First-principles data

Within r²SCAN+rVV10, thiophene adsorbed on Si(100)-(2×1), with one OH and one H on each dimer, and every OH on the same side of the row (coverage 0.85 per nm², intact) is found to have a smallest interatomic distance between non-bonded adsorbate C and surface H atoms of 2.21 Å.